rev-vdW-DF2//r2SCAN+rVV10 predicts that the reaction RuO4 → RuO4* (between the inhibitors) at a full inhibitor layer of butylamine (bound by BuNH2 → C4H10N* + ½ H2; 6.1 per nm²) on clean Cu(111) (lateral cell area: 1.48 nm²) (remark: not checked against measurements) has a reaction energy (from the separated reactants to the adsorbed products) of -1.49 eV.
optB88-vdW//rev-vdW-DF2 gives CH3O* dissociation to CH3* + O* at the (111) surface of platinum (remark: not checked against measurements) a reaction energy (each species adsorbed separately) of -0.31 eV.
optB88-vdW//rev-vdW-DF2 predicts that *BBB → *B2 + *B on t-WSi2(112) (tetragonal phase, Si-terminated) (remark: not checked against measurements; an adsorbed atom has sunk below the surface) has a reaction energy (each species adsorbed separately) of 0.19 eV.
RPBE//rev-vdW-DF2 gives the reaction MoCl5* + B* → MoCl4* + BCl* on Mo(110) precovered with 23.2 B per nm² (1.12 nm² cell) (remark: this method puts whole depositions too far uphill; an adsorbed state may be short-lived) a reaction energy (each species adsorbed separately) of -2.36 eV.
r2SCAN+rVV10 gives the etch step *W + *F → WF(g) (the W is an adatom, and takes F from the terrace) on (110) surface of tungsten carrying 0.9 F per nm² on the terrace (lateral cell area of 1.13 nm²) (remark: not checked against measurements; the open-shell product is less sure) a reaction energy (to the separated products) of 6.56 eV and a desorption energy of the gaseous product (from its lowest adsorbed form found) of 7.23 eV.
optB88-vdW//r2SCAN+rVV10 gives the reaction [C5H7O2]* + Mo(CO)6 → [C5H7O2]Mo(CO)5* + CO at a full inhibitor layer of acetylacetone (enol) (bound by Hacac + NH2* → C5H7O2* + NH3; 3.4 per nm²), less one molecule per cell, on NH2/NH-terminated amorphous Si3N4 (4.3 NH2/nm², 4.3 NH/nm²) (lateral cell area: 1.16 nm²) (remark: not checked against measurements; its edge-sharing tetrahedra may be unusually reactive; one patch of a glass that a learned potential made; the slab has a lower form) a reaction energy (from the separated reactants to the adsorbed products) of -0.35 eV and a reaction energy (from the separated reactants to the separated products) of -0.14 eV.
optB88-vdW//r2SCAN+rVV10 gives the reaction O-H* + Ru(PhEt)(Et-chd) → O-Ru(Et-chd)(PhEt·H)* (Ru(PhEt)(Et-chd) = (1-ethyl-1,4-cyclohexadiene)(ethylbenzene)ruthenium) on methylated a-SiO2 representing SiOCH, with surface densities of 2.8 nm⁻² for Si-CH3 and 1.4 nm⁻² for OH (lateral cell area: 1.45 nm²) (remark: not checked against measurements; one patch of a glass that a learned potential made; the slab may have a lower form) a reaction energy (from the separated reactants to the adsorbed products) of -0.68 eV.
optB88-vdW//rev-vdW-DF2 predicts that CH3CH2OH* dissociation to CH3CHOH* + H* at the (111) surface of nickel (remark: not checked against measurements) has a reaction energy (each species adsorbed separately) of 0.15 eV.
r2SCAN+rVV10//rev-vdW-DF2 gives CHCO* dissociation to CHC* + O* at the (111) surface of rhodium (remark: not checked against measurements; the slab's lower magnetic state isn't used) a reaction energy (each species adsorbed separately) of 0.03 eV.
r2SCAN+rVV10 gives the etch step CCl4(g) → CCl3 (near the surface, with no covalent bond to it) + Cl (on 1 Al) (CCl4 breaking its C-Cl bond) on bare Al(111) (1.10 nm² cell) (remark: not checked against measurements; the path was followed in a higher electronic state) a reaction energy (from the separated reactants to the product) of -1.12 eV.
RPBE//rev-vdW-DF2 gives *RuO3 → *RuO2 + *O on Ru(0001) predosed with silicon to 15.7 atoms nm⁻² (simulation cell of 1.02 nm² in the surface plane) (remark: this method puts whole depositions too far uphill; the surface itself rearranges; an adsorbed state may be short-lived; the layer is metastable) a reaction energy (each species adsorbed separately) of -1.16 eV.
optB88-vdW//rev-vdW-DF2 gives the reaction Ti(N(CH3)2)2(NH2)* → Ti(N(CH3)2)2(NH)* + H* on N/Ti-terminated TiN(100) (remark: this method puts whole depositions too far uphill) a reaction energy (each species adsorbed separately) of 0.17 eV.
rev-vdW-DF2 gives the reaction Al(dmap)Cl* → AlCl* + dmap* on Al/Ni-terminated NiAl(110) (dmap: 1-dimethylamino-2-propoxide) (remark: this method puts whole depositions too far uphill) a reaction energy (each species adsorbed separately) of 1.05 eV.
optB88-vdW//rev-vdW-DF2 gives the reaction Al(CH3CH(CH2)CH3)3* + CoCl2* → Al(CH3CH(CH2)CH3)3Cl* + CoCl* on Al/Co-terminated CoAl(110) (remark: this method puts whole depositions too far uphill; the program warned about an electronic state) a reaction energy (each species adsorbed separately) of -0.19 eV.
rev-vdW-DF2 predicts that AlClF(ads) → AlF(ads) + Cl(ads) on Al-terminated Al3Ti(110) (remark: this method puts whole depositions too far uphill) has a reaction energy (each species adsorbed separately) of 0.45 eV.
rev-vdW-DF2 predicts that CH3CHCH2(ads) → CH2CHCH2(ads) + H(ads) on RhAl(110) with mixed Al/Rh termination (remark: not checked against measurements) has a reaction energy (each species adsorbed separately) of -0.12 eV.
r2SCAN+rVV10//rev-vdW-DF2 predicts that CH3CH(CH3)O ligand loss from Al(CH3CH(CH3)O)Cl2* to give AlCl2* and CH3CH(CH3)O* on aluminum-terminated γ-TiAl(110) (remark: this method puts whole depositions too far uphill; the slab's lower magnetic state isn't used) has a reaction energy (each species adsorbed separately) of 0.48 eV.
RPBE//rev-vdW-DF2 gives the reaction Ir(EtCp)(chd)* + O* → Ir(cyclo[C(CHCH3)CHCHCHCH])(chd)* + OH* on Ir(211) (chd: 1,3-cyclohexadiene) (remark: this method puts whole depositions too far uphill) a reaction energy (each species adsorbed separately) of -0.82 eV.
rev-vdW-DF2 predicts that the reaction CH3NCH* → CH3NC* + H* on Si/Ti-terminated C54-TiSi2(131) (axes a < b < c) (remark: not checked against measurements) has a reaction energy (each species adsorbed separately) of 0.45 eV.
HSE06-D3(BJ)//r2SCAN+rVV10 gives the etch step (*Ge)2GeCl2 + H(g) → (*Ge)GeHCl2 + *Ge• (H• breaking the Ge-Ge back bond; once the site has reacted with 1 Cl2) on Si0.5Ge0.5(100)-(2×1), with one Cl on each dimer atom (at a site where one Ge atom starts bonded to Cl at 2.14, Cl at 2.25, Ge at 2.43, Ge at 2.53 Å, 1.22 nm² cell) (remark: not checked against measurements; includes the strain of a crowded layer; one random arrangement of the alloy) a reaction energy (from the separated reactants to the product) of -2.14 eV.
optB88-vdW//rev-vdW-DF2 gives the reaction between adsorbed Al(CH3CH(CH2)CH3)3Cl and adsorbed ScCl2 that produces adsorbed Al(CH3CH(CH2)CH3)2Cl and adsorbed Sc(CH3CH(CH2)CH3)Cl2 on Al3Sc(111) terminated by aluminum and scandium (remark: this method puts whole depositions too far uphill) a reaction energy (each species adsorbed separately) of -0.79 eV.
r2SCAN+rVV10 predicts that the reaction MoF5* + H2 → MoHF4* + HF on AlN(0001) surface (3/4 ML NH2 + 1/4 ML NH3 atop Al) bearing N-MoF5* formed from N-H* and MoF6 with release of HF (lateral cell area: 1.00 nm²) (remark: not checked against measurements; the adsorbed by-product has given its proton to another atom; the polar slab has an unscreened field; the precursor's own reaction is doubtful; the reference surface relaxed to a lower form) has a reaction energy (from the separated reactants to the adsorbed products) of 0.77 eV and a desorption energy of the gaseous product of 0.28 eV.
r2SCAN+rVV10 gives the reaction Ge2H6 → GeH3* + GeH3* on clean silicon (100) surface with p(2×2) ordering of buckled dimers (lateral cell area: 1.18 nm²) (remark: not checked against measurements; other bonds change too) a reaction energy (from the separated reactants to the adsorbed products, with the surface annealed) of -2.58 eV.
r2SCAN+rVV10 gives the ligand transfer F* + AlCl(CH3)2 → CH3* + AlFCl(CH3), which hands CH3 to a top Hf atom (originally bonded to 5 F and 3 O) on fluorinated (-111) surface of monoclinic HfO2 with 18.3 F atoms per nm² (lateral cell area of 1.31 nm²) (remark: not checked against measurements; other bonds change too; the starting site has a lower form; the surface is metastable, as it has a lower form) a reaction energy (from the separated reactants to the separated products) of 0.40 eV, a reaction energy (from the separated reactants to the adsorbed products, before desorption) of -1.12 eV and a desorption energy of the gaseous product of 1.52 eV.
rev-vdW-DF2 gives the elementary step Al(Me-AMD)Cl* → AlCl* + Me-AMD* over the Al–Ir-terminated (110) surface of IrAl (Me-amd: N,N'-dimethylacetamidinate) (remark: this method puts whole depositions too far uphill) a reaction energy (each species adsorbed separately) of 0.16 eV.
RPBE//rev-vdW-DF2 predicts that the reaction Mo(NH)I* → MoNI* + H* on Mo/N-terminated β-Mo2N(001) (remark: this method puts whole depositions too far uphill; the program warned about an electronic state) has a reaction energy (each species adsorbed separately) of -0.06 eV.
optB88-vdW//rev-vdW-DF2 predicts that the reaction CH2OH* → CHOH* + H* on Si-terminated MnP-type RhSi(011) (axes b < a < c) (remark: not checked against measurements) has a reaction energy (each species adsorbed separately) of 0.39 eV.
RPBE//rev-vdW-DF2 predicts that CH3C(CH2)N(a) → CH3CN(a) + CH2(a) at the Si-terminated CoSi2(111) surface (remark: not checked against measurements) has a reaction energy (each species adsorbed separately) of 0.84 eV.